{"compound": "IrTiSi2 (100) surface", "space_group": "Pmn2_1", "system": "5.9 Å film", "method": "DFT (PBE)", "mean distance to the nearest neighbour [Å]": 2.473, "distance between the film's outermost nuclei [Å]": 4.207, "shortest distance between two atoms [Å]": 2.360}
{"compound": "Pd (001) surface", "space_group": "Fm-3m", "system": "7.8 Å film", "method": "r2SCAN meta-GGA", "mean distance to the nearest neighbour [Å]": 2.743, "distance between the film's outermost nuclei [Å]": 5.788, "shortest distance between two atoms [Å]": 2.743}